NiV₂O₆ [C2/m] / r²SCAN+U shifted to the HSE06 gap / onset of direct absorption at 1 per μm 3.71 eV / calculated onset above band gap 0.04 eV / onset of direct absorption at 10 per μm 4.14 eV / direct absorption at 589 nm 0.00 per μm / efficiency of an ideal solar cell 0.5 μm thick by direct absorption 0.5 %
K₂CdSnCl₆ [R3] / r²SCAN+rVV10 shifted to the HSE06 gap / onset of direct absorption at 1 per μm 3.73 eV / calculated onset above band gap 0.54 eV / onset of direct absorption at 10 per μm 3.75 eV / direct absorption at 589 nm 0.00 per μm / efficiency of an ideal solar cell 0.5 μm thick by direct absorption 0.4 %
Na₂BaU₂O₇ [I4/mmm] / r²SCAN+U shifted to the HSE06 gap / onset of direct absorption at 1 per μm 5.19 eV / calculated onset above band gap 1.38 eV / onset of direct absorption at 10 per μm 5.31 eV / direct absorption at 589 nm 0.00 per μm / efficiency of an ideal solar cell 0.5 μm thick by direct absorption 0.1 %
ordered RbI₀.₆Br₀.₄ [C2/m] / r²SCAN shifted to the HSE06 gap+SOC / onset of direct absorption at 1 per μm 4.68 eV / calculated onset above band gap 0.10 eV / onset of direct absorption at 10 per μm 5.75 eV / direct absorption at 589 nm 0.00 per μm / efficiency of an ideal solar cell 0.5 μm thick by direct absorption 0.0 %
Ca₆N₃Br₂Cl [P-3m1] / r²SCAN shifted to the HSE06 gap / onset of direct absorption at 1 per μm 3.56 eV / calculated onset above band gap 0.02 eV / onset of direct absorption at 10 per μm 4.00 eV / direct absorption at 589 nm 0.00 per μm / efficiency of an ideal solar cell 0.5 μm thick by direct absorption 1.0 %
CsPbF5 [Imma] / r²SCAN shifted to the HSE06 gap / onset of direct absorption at 1 per μm 5.39 eV / calculated onset above band gap 0.48 eV / onset of direct absorption at 10 per μm 5.70 eV / direct absorption at 589 nm 0.00 per μm / efficiency of an ideal solar cell 0.5 μm thick by direct absorption 0.0 %
Rb₂HgI₂F₂ [I4/mmm] / r²SCAN+rVV10 shifted to the HSE06 gap / onset of direct absorption at 1 per μm 3.31 eV / calculated onset above band gap 0.23 eV / onset of direct absorption at 10 per μm 4.04 eV / direct absorption at 589 nm 0.00 per μm / efficiency of an ideal solar cell 0.5 μm thick by direct absorption 1.9 %
Na₂InMoF₈ [Cmmm] / r²SCAN+U shifted to the HSE06 gap / onset of direct absorption at 1 per μm 4.83 eV / calculated onset above band gap 1.75 eV / onset of direct absorption at 10 per μm 7.19 eV / direct absorption at 589 nm 0.00 per μm / efficiency of an ideal solar cell 0.5 μm thick by direct absorption 0.1 %
C₁₄H₁₂CuN₈S₂ [C2/c] / r²SCAN+rVV10 shifted to the HSE06 gap / onset of direct absorption at 1 per μm 3.47 eV / calculated onset above band gap 0.22 eV / onset of direct absorption at 10 per μm 3.75 eV / direct absorption at 589 nm 0.00 per μm / efficiency of an ideal solar cell 0.5 μm thick by direct absorption 1.2 %
CaTi₂TeO₈ [C2/m] / r²SCAN shifted to the HSE06 gap / onset of direct absorption at 1 per μm 4.55 eV / calculated onset above band gap 0.86 eV / onset of direct absorption at 10 per μm 4.94 eV / direct absorption at 589 nm 0.00 per μm / efficiency of an ideal solar cell 0.5 μm thick by direct absorption 0.0 %
TlSn2VF8 [P-1] / r²SCAN+U shifted to the HSE06 gap / onset of direct absorption at 1 per μm 3.33 eV / calculated onset above band gap 0.14 eV / onset of direct absorption at 10 per μm 4.90 eV / direct absorption at 589 nm 0.00 per μm / efficiency of an ideal solar cell 0.5 μm thick by direct absorption 1.1 %
FrBe₂(BO₃)F₂ [R32] / r²SCAN shifted to the HSE06 gap / onset of direct absorption at 1 per μm 8.02 eV / calculated onset above band gap 0.74 eV / onset of direct absorption at 10 per μm 9.14 eV / direct absorption at 589 nm 0.00 per μm / efficiency of an ideal solar cell 0.5 μm thick by direct absorption 0.0 %
Fr₃(B₁₂H₁₂)At [R-3m] / r²SCAN shifted to the HSE06 gap+SOC / onset of direct absorption at 1 per μm 4.12 eV / calculated onset above band gap 0.07 eV / onset of direct absorption at 10 per μm 5.31 eV / direct absorption at 589 nm 0.00 per μm / efficiency of an ideal solar cell 0.5 μm thick by direct absorption 0.0 %
PrNdNb₂O₈ [I-4] / r²SCAN shifted to the HSE06 gap (remark: 4f levels left out) / onset of direct absorption at 1 per μm 5.76 eV / calculated onset above band gap 0.09 eV / onset of direct absorption at 10 per μm 5.94 eV / direct absorption at 589 nm 0.00 per μm / efficiency of an ideal solar cell 0.5 μm thick by direct absorption 0.0 %
RbAg₂BiCl₆ [R3] / r²SCAN shifted to the HSE06 gap+SOC / onset of direct absorption at 1 per μm 3.02 eV / calculated onset above band gap 0.06 eV / onset of direct absorption at 10 per μm 3.80 eV / direct absorption at 589 nm 0.00 per μm / efficiency of an ideal solar cell 0.5 μm thick by direct absorption 4.1 %
BaPbF4 [P4/mmm] / r²SCAN shifted to the HSE06 gap+SOC / onset of direct absorption at 1 per μm 6.08 eV / calculated onset above band gap 1.08 eV / onset of direct absorption at 10 per μm 6.23 eV / direct absorption at 589 nm 0.00 per μm / efficiency of an ideal solar cell 0.5 μm thick by direct absorption 0.0 %
Rb3KAu6S5 [P31m] / r²SCAN+rVV10 shifted to the HSE06 gap / onset of direct absorption at 1 per μm 3.21 eV / calculated onset above band gap 0.28 eV / onset of direct absorption at 10 per μm 3.83 eV / direct absorption at 589 nm 0.00 per μm / efficiency of an ideal solar cell 0.5 μm thick by direct absorption 2.9 %
MnP₄O₁₂ [Pbcn] / r²SCAN+U shifted to the HSE06 gap / onset of direct absorption at 1 per μm 3.11 eV / calculated onset above band gap 0.01 eV / onset of direct absorption at 10 per μm 3.22 eV / direct absorption at 589 nm 0.00 per μm / efficiency of an ideal solar cell 0.5 μm thick by direct absorption 2.9 %
CsGeClF₂ [P2₁/m] / r²SCAN+rVV10 shifted to the HSE06 gap / onset of direct absorption at 1 per μm 4.48 eV / calculated onset above band gap 0.00 eV / onset of direct absorption at 10 per μm 4.94 eV / direct absorption at 589 nm 0.00 per μm / efficiency of an ideal solar cell 0.5 μm thick by direct absorption 0.0 %
Rb6Si10O23 [Amm2] / r²SCAN shifted to the HSE06 gap / onset of direct absorption at 1 per μm 6.42 eV / calculated onset above band gap 0.35 eV / onset of direct absorption at 10 per μm 8.30 eV / direct absorption at 589 nm 0.00 per μm / efficiency of an ideal solar cell 0.5 μm thick by direct absorption 0.0 %
Cs₃NaTh₂S₆ [C2/m] / r²SCAN+rVV10 shifted to the HSE06 gap / onset of direct absorption at 1 per μm 3.87 eV / calculated onset above band gap 0.18 eV / onset of direct absorption at 10 per μm 4.07 eV / direct absorption at 589 nm 0.00 per μm / efficiency of an ideal solar cell 0.5 μm thick by direct absorption 0.2 %
Ba2CuF6 [Cmce] / r²SCAN shifted to the HSE06 gap / onset of direct absorption at 1 per μm 4.76 eV / calculated onset above band gap 0.00 eV / onset of direct absorption at 10 per μm 4.76 eV / direct absorption at 589 nm 0.00 per μm / efficiency of an ideal solar cell 0.5 μm thick by direct absorption 0.0 %
C₅H₄BrNO [Pna2₁] / r²SCAN+rVV10 shifted to the HSE06 gap / onset of direct absorption at 1 per μm 4.46 eV / calculated onset above band gap 0.01 eV / onset of direct absorption at 10 per μm 4.47 eV / direct absorption at 589 nm 0.00 per μm / efficiency of an ideal solar cell 0.5 μm thick by direct absorption 0.0 %
C₁₁H₁₃N₅O₅ [P1] / r²SCAN+rVV10 shifted to the HSE06 gap / onset of direct absorption at 1 per μm 4.06 eV / calculated onset above band gap 0.00 eV / onset of direct absorption at 10 per μm 4.47 eV / direct absorption at 589 nm 0.00 per μm / efficiency of an ideal solar cell 0.5 μm thick by direct absorption 0.0 %
Sr4Se3S [P2/c] / r²SCAN+rVV10 shifted to the HSE06 gap / onset of direct absorption at 1 per μm 3.68 eV / calculated onset above band gap 0.56 eV / onset of direct absorption at 10 per μm 3.83 eV / direct absorption at 589 nm 0.00 per μm / efficiency of an ideal solar cell 0.5 μm thick by direct absorption 0.6 %
C₈H₈AgF₃N₄O₃S [P-1] / r²SCAN+rVV10 shifted to the HSE06 gap / onset of direct absorption at 1 per μm 3.75 eV / calculated onset above band gap 0.07 eV / onset of direct absorption at 10 per μm 3.77 eV / direct absorption at 589 nm 0.00 per μm / efficiency of an ideal solar cell 0.5 μm thick by direct absorption 0.3 %
K2AcPuO6 [P21/c] / r²SCAN shifted to the HSE06 gap / onset of direct absorption at 1 per μm 3.41 eV / calculated onset above band gap 0.19 eV / onset of direct absorption at 10 per μm 3.59 eV / direct absorption at 589 nm 0.00 per μm / efficiency of an ideal solar cell 0.5 μm thick by direct absorption 1.7 %
Cs3LaAc2O6 [C2/m] / r²SCAN shifted to the HSE06 gap / onset of direct absorption at 1 per μm 4.10 eV / calculated onset above band gap 0.29 eV / onset of direct absorption at 10 per μm 5.57 eV / direct absorption at 589 nm 0.00 per μm / efficiency of an ideal solar cell 0.5 μm thick by direct absorption 0.0 %
Sr2ClF3 [P-3m1] / r²SCAN shifted to the HSE06 gap / onset of direct absorption at 1 per μm 7.63 eV / calculated onset above band gap 0.07 eV / onset of direct absorption at 10 per μm 8.26 eV / direct absorption at 589 nm 0.00 per μm / efficiency of an ideal solar cell 0.5 μm thick by direct absorption 0.0 %
Na₃PaS₄ [Cmmm] / r²SCAN shifted to the HSE06 gap / onset of direct absorption at 1 per μm 3.03 eV / calculated onset above band gap 0.24 eV / onset of direct absorption at 10 per μm 3.16 eV / direct absorption at 589 nm 0.00 per μm / efficiency of an ideal solar cell 0.5 μm thick by direct absorption 4.4 %
NpO₂Cl [P2₁/m] / r²SCAN+rVV10 shifted to the HSE06 gap / onset of direct absorption at 1 per μm 3.06 eV / calculated onset above band gap 0.17 eV / onset of direct absorption at 10 per μm 3.25 eV / direct absorption at 589 nm 0.00 per μm / efficiency of an ideal solar cell 0.5 μm thick by direct absorption 3.8 %
KZnGaCl₄ [P2₁/m] / r²SCAN+rVV10 shifted to the HSE06 gap / onset of direct absorption at 1 per μm 5.01 eV / calculated onset above band gap 0.24 eV / onset of direct absorption at 10 per μm 5.24 eV / direct absorption at 589 nm 0.00 per μm / efficiency of an ideal solar cell 0.5 μm thick by direct absorption 0.0 %